DFT results

| compound | space group | method | average Ti Bader charge [e] | average Sn Bader charge [e] | average O Bader charge [e] |
|---|---|---|---|---|---|
| Ti3Sn2O10 | Cmm2 | r2SCAN | 2.39 | 2.62 | -1.24 |